First-principles data

[HSE06 on r2SCAN geometries] InGaZnO₄ in a low-density amorphous state at 4.75 g/cm³, O atom (bonded to 1 In, 1 Ga and 1 Zn; to 1 In, 1 Ga and 2 Zn without the defect; 1.49 Å from the defect) at an O vacancy holding one H (charge +1; as H on metal; the missing O was bonded to 2 In and 1 Ga; nearest metals Ga at 1.9 Å, In at 2.4 Å, In at 2.9 Å, Zn at 3.3 Å and Zn at 4.0 Å) (remark: such values missed their lab check; a learned potential made the glass): nuclear quadrupole coupling constant C_Q of ¹⁷O = 5.03 MHz